Calculated properties

Task: estimate the TASK on r2SCAN geometries result for Se-doped InSb (F-43m, 2.3×10²⁰ cm⁻³, 1.56% of Sb sites substituted) (periodic impurity array (q = 0), undoped r2SCAN+rVV10 latt. params., w/o SOC) (remark: the same calculation in HSE06 missed its lab check; the Fermi level is uncertain; the sampled k-points may miss some valleys).
Answer: Fermi energy EF above the valence-band maximum (VBM) 1.285 eV and doping-induced increase in optical bandgap 0.945 eV